{"formula": "clean copper (111) surface", "case": "reaction MoCl5 → MoCl4* + Cl* at a full inhibitor layer of butanethiol (bound by BuSH → C4H9S* + ½ H2; 6.1 per nm²), less one molecule per cell,, 1.48 nm² cell, gas at 10 Pa", "xc": "transition-state theory on r2SCAN+rVV10", "remark": "not checked against measurements; each molecule is taken to wait as the bound ion; from a constrained structure, not a true saddle; includes a rearrangement of the surface; the adsorbed precursor is ionized, so this holds only at about one per cell; the inhibitors move aside, over an unknown barrier; the product can fall back, so it assumes a further step that takes 1 s; the top may be a constrained point on the way into the layer; with estimated vibrations", "log10 of net reaction events per site per second at 250 °C, disregarding competing reactions": 2.7, "log10 of net reaction events per site per second at 400 °C, disregarding competing reactions": 1.3, "log10 of net reaction events per site per second at 550 °C, disregarding competing reactions": -1.3}
{"formula": "amorphous InGaZnO4 with 6.9 OH per nm²", "case": "reaction O-[C3H9Si]* + Ru(EtCp)2 → O-Ru(EtCp)* + [C3H9Si]EtCp (Ru(EtCp)2 = bis(ethylcyclopentadienyl)ruthenium) at a full inhibitor layer of (dimethylamino)trimethylsilane (bound by SiMe3(NMe2) + H* → SiC3H9* + C2H7N; 3.4 per nm²), 1.16 nm² cell, gas at 10 Pa", "xc": "transition-state theory on optB88-vdW//r2SCAN+rVV10", "remark": "not checked against measurements; crowded by its periodic images; from a constrained structure, not a true saddle; one patch of a glass that a learned potential made; the final products' energy is unknown; the slab has a lower form; with estimated vibrations", "log10 of net reaction events per site per second at 150 °C, disregarding competing reactions": -63.8, "log10 of net reaction events per site per second at 250 °C, disregarding competing reactions": -51.9, "log10 of net reaction events per site per second at 350 °C, disregarding competing reactions": -43.8}
{"formula": "a-SiO₂ with a surface OH coverage of 4.1 per nm²", "case": "reaction MoF6 → MoF5* + F* at a full inhibitor layer of bis(dimethylamino)dimethylsilane (bound by SiMe2(NMe2)2 + H* → SiC4H12N* + C2H7N; 2.1 per nm²), less one molecule per cell,, 1.45 nm² cell, gas at 10 Pa", "xc": "transition-state theory on rev-vdW-DF2//r2SCAN+rVV10", "remark": "not checked against measurements; a product has no bond to the surface, and might desorb; its electronic state is in doubt; one patch of a glass that a learned potential made; the product can fall back, so it assumes a further step that takes 1 s; the reference layer relaxed to a lower form; the slab has a lower form; with estimated vibrations", "log10 of net reaction events per site per second at 250 °C, disregarding competing reactions": -13.9, "log10 of net reaction events per site per second at 400 °C, disregarding competing reactions": -10.7, "log10 of net reaction events per site per second at 550 °C, disregarding competing reactions": -8.8}
{"formula": "amorphous Si3N4 with 4.3 NH2 and 4.3 NH per nm²", "case": "reaction Ru(tmm)(CO)3 → Ru(tmm)(CO)2* + CO (Ru(tmm)(CO)3 = tricarbonyl(trimethylenemethane)ruthenium) at a full inhibitor layer of HCOOH (bound by HCOOH + NH2* → CHO2* + NH3; 4.3 per nm²), less one molecule per cell,, 1.16 nm² cell, gas at 10 Pa", "xc": "transition-state theory on rev-vdW-DF2//r2SCAN+rVV10", "remark": "not checked against measurements; an unconfirmed saddle; its edge-sharing tetrahedra may be unusually reactive; one patch of a glass that a learned potential made; the separated products may be too high; the slab has a lower form; with estimated vibrations", "log10 of net reaction events per site per second at 150 °C, disregarding competing reactions": -14.1, "log10 of net reaction events per site per second at 250 °C, disregarding competing reactions": -11.5, "log10 of net reaction events per site per second at 350 °C, disregarding competing reactions": -9.6}
{"formula": "dimerized Si(100)-(2×1) surface saturated with one H atom per dimer atom", "case": "reaction Si-H* + Ru(tmm)(CO)3 → Si-Ru(CO)3(tmm·H)* (Ru(tmm)(CO)3 = tricarbonyl(trimethylenemethane)ruthenium), 1.18 nm² cell, gas at 10 Pa", "xc": "transition-state theory on r2SCAN+rVV10", "remark": "this method missed its lab check on sticking probabilities; from a constrained structure, not a true saddle; the product can fall back, so it assumes a further step that takes 1 s; with estimated vibrations", "log10 of net reaction events per site per second at 150 °C, disregarding competing reactions": -13.5, "log10 of net reaction events per site per second at 250 °C, disregarding competing reactions": -10.8, "log10 of net reaction events per site per second at 350 °C, disregarding competing reactions": -9.4, "log10 of net reaction events per site per second at 450 °C, disregarding competing reactions": -9.9}
{"formula": "TiN(111), with a full layer of O in the places of the next N, and H on one O in three, carrying the product of O-H* + RuCp2 → O-Ru(C5H5)* + CpH", "case": "reaction Ru(C5H5)* + H2 → RuH* + CpH, 0.93 nm² cell, gas at 10 Pa", "xc": "transition-state theory on r2SCAN+rVV10", "remark": "not checked against measurements; a higher saddle may lie on the way; an unconfirmed saddle; its electronic state is in doubt; the saddle covers only an earlier part of the step; with estimated vibrations", "log10 of net reaction events per site per second at 150 °C, disregarding competing reactions": -28.6, "log10 of net reaction events per site per second at 250 °C, disregarding competing reactions": -21.8, "log10 of net reaction events per site per second at 350 °C, disregarding competing reactions": -17.2, "log10 of net reaction events per site per second at 450 °C, disregarding competing reactions": -14.0}
{"formula": "clean molybdenum (110) surface", "case": "reaction EtOH → C2H5O* + H* (by C-H scission; EtOH = ethanol), 1.12 nm² cell, gas at 10 Pa", "xc": "transition-state theory on r2SCAN+rVV10", "remark": "this method missed its lab check on sticking probabilities; assumes that the H is carried off; with estimated vibrations", "log10 of net reaction events per site per second at 150 °C, disregarding competing reactions": 4.6, "log10 of net reaction events per site per second at 250 °C, disregarding competing reactions": 4.4, "log10 of net reaction events per site per second at 350 °C, disregarding competing reactions": 4.2, "log10 of net reaction events per site per second at 450 °C, disregarding competing reactions": 3.9}
{"formula": "bare Ru(0001)", "case": "reaction Hf(NEtMe)4 → C12H31HfN4* + H* (by C-H scission; Hf(NEtMe)4 = tetrakis(ethylmethylamido)hafnium) at a full inhibitor layer of acetylacetone (enol) (bound by Hacac → C5H7O2* + ½ H2; 2.5 per nm²), 1.57 nm² cell, gas at 10 Pa", "xc": "transition-state theory on optB88-vdW//r2SCAN+rVV10", "remark": "not checked against measurements; a product has no bond to the surface, and might desorb; an unconfirmed saddle; assumes that the H is carried off; the inhibitors move aside, over an unknown barrier; with estimated vibrations", "log10 of net reaction events per site per second at 150 °C, disregarding competing reactions": -10.0, "log10 of net reaction events per site per second at 250 °C, disregarding competing reactions": -9.3, "log10 of net reaction events per site per second at 350 °C, disregarding competing reactions": -8.9}
{"formula": "hydroxylated monoclinic ZrO2(-111), with 4.5 bridging OH per nm²", "case": "reaction O-[C4H12NSi]* + Hf(NMe2)4 → O-Hf(NMe2)3* + [C4H12NSi]NMe2* (Hf(NMe2)4 = tetrakis(dimethylamido)hafnium) at a full inhibitor layer of bis(dimethylamino)dimethylsilane (bound by SiMe2(NMe2)2 + H* → SiC4H12N* + C2H7N; 2.3 per nm²), 1.33 nm² cell, gas at 10 Pa", "xc": "transition-state theory on ωB97M-V//r2SCAN+rVV10", "remark": "not checked against measurements; from a constrained structure, not a true saddle; the final products' energy is unknown; the reference layer relaxed to a lower form; with estimated vibrations", "log10 of net reaction events per site per second at 150 °C, disregarding competing reactions": -44.7, "log10 of net reaction events per site per second at 250 °C, disregarding competing reactions": -37.8, "log10 of net reaction events per site per second at 350 °C, disregarding competing reactions": -33.0}
{"formula": "a-Al₂O₃ with a surface OH coverage of 7.2 per nm²", "case": "reaction Ru(tmm)(CO)3 → Ru(tmm)(CO)2* + CO (Ru(tmm)(CO)3 = tricarbonyl(trimethylenemethane)ruthenium) at a full inhibitor layer of ethanol (bound by EtOH + OH* → C2H5O* + H2O; 5.4 per nm²), 1.11 nm² cell, gas at 10 Pa", "xc": "transition-state theory on r2SCAN+rVV10", "remark": "not checked against measurements; from a constrained structure, not a true saddle; one patch of a glass that a learned potential made; the final products' energy is unknown; the slab has a lower form; with estimated vibrations", "log10 of net reaction events per site per second at 150 °C, disregarding competing reactions": -51.6, "log10 of net reaction events per site per second at 250 °C, disregarding competing reactions": -41.8, "log10 of net reaction events per site per second at 350 °C, disregarding competing reactions": -35.1}
{"formula": "a-HfO₂ with a surface OH coverage of 6.7 per nm²", "case": "reaction ethanedithiol → C2H5S2* + H* (by S-H scission; ethanedithiol = 1,2-ethanedithiol), 1.19 nm² cell, gas at 10 Pa", "xc": "transition-state theory on r2SCAN+rVV10", "remark": "this method missed its lab check on sticking probabilities; one patch of a glass that a learned potential made; the product can fall back, so it assumes a further step that takes 1 s; with estimated vibrations", "log10 of net reaction events per site per second at 150 °C, disregarding competing reactions": -3.3, "log10 of net reaction events per site per second at 250 °C, disregarding competing reactions": -5.1, "log10 of net reaction events per site per second at 350 °C, disregarding competing reactions": -6.5, "log10 of net reaction events per site per second at 450 °C, disregarding competing reactions": -7.5}
{"formula": "clean tungsten (110) surface", "case": "reaction AlMe3 → C3H8Al* + H* (by C-H scission; AlMe3 = trimethylaluminium) at a full inhibitor layer of bis(dimethylamino)dimethylsilane (bound by SiMe2(NMe2)2 → SiC4H12N* + C2H6N*; 1.3 per nm²), 1.48 nm² cell, gas at 10 Pa", "xc": "transition-state theory on optB88-vdW//r2SCAN+rVV10", "remark": "not checked against measurements; a higher saddle may lie on the way; assumes that the H is carried off; from a constrained structure, not a true saddle; the top may be a constrained point on the way into the layer; with estimated vibrations", "log10 of net reaction events per site per second at 150 °C, disregarding competing reactions": -8.1, "log10 of net reaction events per site per second at 250 °C, disregarding competing reactions": -6.9, "log10 of net reaction events per site per second at 350 °C, disregarding competing reactions": -6.1}